First-principles data

GGA-PBEsol predicts that a (110)-oriented surface of ordered Ta₀.₅Nb₀.₅C (space group P4/mmm, no. 123) (4.4 Å film) has a work function of 3.4 eV.
MACE-MPA-0+D3(BJ) (machine-learned potential) predicts that Ga2Al2GeO8 (space group C2/m) has an energy of formation of -2.5 eV/atom.
PBE+D3 predicts that the neutral O vacancy in H₂CdO₂ (space group P3̄m1, no. 164) (under -1.6% of biaxial strain in the (0001) plane (on the ordered crystal's own axes), 45-atom cell, from the pure elements) (remark: doubtful: it includes the strain energy of another functional's geometry) has a defect formation energy of 3.3 eV.
GGA-PBE gives a (112̄0)-oriented surface of WC-type NbN (8.9 Å film) a surface energy of 2.9 J/m2.